When trigonal Zr3C (01-11) (space group P-3m1) is calculated with r2SCAN+rVV10, the workfunction is 3.5 eV.